RbAu4In6 in P-6m2, r2SCAN structure | HSE06 | ballistic conductance per unit area across the (0001) plane 0.518 ×10¹⁵ S/m² | ballistic conductance per unit area across the (10-10) plane 0.361 ×10¹⁵ S/m² | ballistic conductance per unit area across the (11-20) plane 0.367 ×10¹⁵ S/m² | ballistic conductance per unit area across the (10-11) plane 0.490 ×10¹⁵ S/m²
orthorhombic BaAu in Pnma, r2SCAN structure, axes b < c < a | PBEsol | ballistic conductance per unit area across the (111) plane 0.305 ×10¹⁵ S/m²
tetragonal LaZn2Al2 in I4/mmm, r2SCAN structure | r2SCAN | ballistic conductance per unit area across the (001) plane 0.357 ×10¹⁵ S/m² | ballistic conductance per unit area across the (100) plane 0.477 ×10¹⁵ S/m² | ballistic conductance per unit area across the (110) plane 0.445 ×10¹⁵ S/m² | ballistic conductance per unit area across the (101) plane 0.470 ×10¹⁵ S/m² | ballistic conductance per unit area across the (111) plane 0.442 ×10¹⁵ S/m²
orthorhombic RuSb in Pnma, r2SCAN structure, axes b < a < c | HSE06 | ballistic conductance per unit area across the (111) plane 0.617 ×10¹⁵ S/m²
Zr5Pd9P7 in Amm2, r2SCAN structure, axes a < c < b | PBEsol | ballistic conductance per unit area across the (111) plane 0.146 ×10¹⁵ S/m²
cubic Lu3Ni6Si2 in Im-3m, r2SCAN structure | r2SCAN | ballistic conductance per unit area across the (001) plane 0.146 ×10¹⁵ S/m² | ballistic conductance per unit area across the (110) plane 0.147 ×10¹⁵ S/m² | ballistic conductance per unit area across the (111) plane 0.149 ×10¹⁵ S/m²
orthorhombic LuZn3 in Pnma, r2SCAN structure, axes b < a < c | PBEsol | ballistic conductance per unit area across the (111) plane 0.508 ×10¹⁵ S/m²
C14 MgZn2, r2SCAN structure | HSE06 | ballistic conductance per unit area across the (0001) plane 0.428 ×10¹⁵ S/m² | ballistic conductance per unit area across the (10-10) plane 0.455 ×10¹⁵ S/m² | ballistic conductance per unit area across the (11-20) plane 0.464 ×10¹⁵ S/m² | ballistic conductance per unit area across the (10-11) plane 0.463 ×10¹⁵ S/m²
orthorhombic Ni2Ge in Pnma, r2SCAN structure, axes b < a < c | r2SCAN with spin–orbit coupling | ballistic conductance per unit area across the (111) plane 0.626 ×10¹⁵ S/m²
hexagonal PbTa3S6 in P63/mcm, r2SCAN structure | r2SCAN | ballistic conductance per unit area across the (0001) plane 0.0579 ×10¹⁵ S/m² | ballistic conductance per unit area across the (10-10) plane 0.243 ×10¹⁵ S/m² | ballistic conductance per unit area across the (11-20) plane 0.245 ×10¹⁵ S/m² | ballistic conductance per unit area across the (10-11) plane 0.231 ×10¹⁵ S/m²
cubic PtHg4 in Im-3m, r2SCAN structure | LAK | ballistic conductance per unit area across the (001) plane 0.220 ×10¹⁵ S/m² | ballistic conductance per unit area across the (110) plane 0.224 ×10¹⁵ S/m² | ballistic conductance per unit area across the (111) plane 0.234 ×10¹⁵ S/m²
tetragonal BaRhGe3 in I4mm, r2SCAN structure | HSE06 | ballistic conductance per unit area across the (001) plane 0.386 ×10¹⁵ S/m² | ballistic conductance per unit area across the (100) plane 0.329 ×10¹⁵ S/m² | ballistic conductance per unit area across the (110) plane 0.321 ×10¹⁵ S/m² | ballistic conductance per unit area across the (101) plane 0.354 ×10¹⁵ S/m² | ballistic conductance per unit area across the (111) plane 0.334 ×10¹⁵ S/m²